formula	space group	case	functional	remark	result
monoclinic HfO₂	P2₁/c, No. 14	Sr–H defect pair (Sr_Hf–Hᵢ), charge -1, C1 symmetry, local vibrational mode: the highest of 2, mainly a stretch of O-H	HSE06 at r2SCAN's lattice	-	vibrational frequency in the harmonic approximation 3673 cm⁻¹
a-SiO₂ surface at a coverage of 4.1 OH/nm²	-	band of the symmetric N-C stretch of CH3 bonded to N (mixed with the rock of CH3 bonded to N; one mode per cell) at the reacting site before the step O-H* + O-SiMe2(NMe2)* → (O)2SiMe2* + HNMe2 (earlier: SiMe2(NMe2)2 binds at O-H and loses NMe2 as HNMe2), 1.5 nm² supercell	r2SCAN+rVV10	such values missed their lab check in r2SCAN+rVV10; one small patch, and a learned potential made the glass	vibrational frequency in the harmonic approximation 965 cm⁻¹
β-Si₃N₄	P6₃/m, No. 176	C–Ge defect pair (C_Si–Ge_Si), charge -2, C1 symmetry, local vibrational mode: the highest of 2 found about its light atoms, in a phonon gap	PBEsol at r2SCAN's lattice	its lab check passed, but had no case like this; further local modes may be missing; may lie within the host's longitudinal optical band	vibrational frequency in the harmonic approximation 770 cm⁻¹
4H-SiC	P6₃mc, No. 186	F–O defect pair (Fᵢ–Oᵢ), 4H polytype, charge -1, Cs symmetry, local vibrational mode: the only one, an asymmetric C-O-Si stretch	r2SCAN	-	vibrational frequency in the harmonic approximation 1172 cm⁻¹; harmonic LVM frequency with the defect's ¹⁶O replaced by ¹⁸O 1136 cm⁻¹; harmonic frequency with ¹³C replacing one ¹²C atom 1.43 Å from the defect's O 1157 cm⁻¹
2H-WS2	P63/mmc	vacancy of S next to interstitial H, 2H polytype, at the measured lattice, charge +1, C3v symmetry, local vibrational mode: the 2nd highest of 2, 2-fold degenerate	PBEsol	-	vibrational frequency in the harmonic approximation 827 cm⁻¹
otherwise H-covered Si(001)-2×1	-	band of the bend of SiH bonded to three Si (4 modes per cell) at the reacting site after the step Cl* + H* → HCl(g) (with one atom from each of two neighbouring top atoms that aren't dimerised (SiH-Cl and SiH-H); each site atom also has an outer H), 2.4 nm² cell	rev-vdW-DF2	the product may have lower forms	harmonic freq. (intensity-weighted avg.) 599 cm⁻¹
gaseous ReH2	-	name: rhenium dihydride	ωB97X-D3(BJ)	a ground state's spin is unsure	harmonic normal-mode frequency no. 1 of 3 counted from the lowest 513 cm⁻¹; harmonic normal-mode frequency no. 2 of 3 counted from the lowest 1690 cm⁻¹; harmonic normal-mode frequency no. 3 of 3 counted from the lowest 1887 cm⁻¹
gaseous Bi(OH)⁻	-	doublet, anion of: hydroxobismuth	ωB97X-D3(BJ)	-	harmonic normal-mode frequency no. 1 of 3 counted from the lowest 468 cm⁻¹; harmonic normal-mode frequency no. 2 of 3 counted from the lowest 819 cm⁻¹; harmonic normal-mode frequency no. 3 of 3 counted from the lowest 3902 cm⁻¹
gaseous VI3⁺	-	doublet, cation of: vanadium triiodide	ωB97X-D3(BJ)	-	harmonic normal-mode frequency no. 1 of 6 counted from the lowest 30 cm⁻¹; harmonic normal-mode frequency no. 2 of 6 counted from the lowest 56 cm⁻¹; harmonic normal-mode frequency no. 3 of 6 counted from the lowest 56 cm⁻¹; harmonic normal-mode frequency no. 4 of 6 counted from the lowest 206 cm⁻¹; harmonic normal-mode frequency no. 5 of 6 counted from the lowest 416 cm⁻¹; harmonic normal-mode frequency no. 6 of 6 counted from the lowest 416 cm⁻¹
monoclinic Ga₂O₃	-	C–Ga defect pair (C_O–Gaᵢ), charge +1, at a 3-fold site of O and a 4-fold site of Ga, C1 but nearly Cs symmetry, local vibrational mode: the only one	HSE06 at r2SCAN's lattice	its lab check passed, but had no case like this	vibrational frequency in the harmonic approximation 932 cm⁻¹
gaseous CHFBr⁺	-	singlet, cation of: bromofluoromethyl radical	ωB97X-D3(BJ)	-	harmonic normal-mode frequency no. 1 of 6 counted from the lowest 409 cm⁻¹; harmonic normal-mode frequency no. 2 of 6 counted from the lowest 852 cm⁻¹; harmonic normal-mode frequency no. 3 of 6 counted from the lowest 958 cm⁻¹; harmonic normal-mode frequency no. 4 of 6 counted from the lowest 1336 cm⁻¹; harmonic normal-mode frequency no. 5 of 6 counted from the lowest 1475 cm⁻¹; harmonic normal-mode frequency no. 6 of 6 counted from the lowest 3163 cm⁻¹
clean Ge(001)-(2×1) surface	-	band of the Si-H stretch of SiH3 bonded to Si (the higher in wavenumber of 2 such; one mode per cell) at the reacting site after the step Si2H6(g) → Si2H5* + H* (at neighbouring atoms of two dimers in one row (bare Ge and bare Ge)), 2.6 nm² supercell	PBEsol	the product may have lower forms	vibrational frequency in the harmonic approximation 2121 cm⁻¹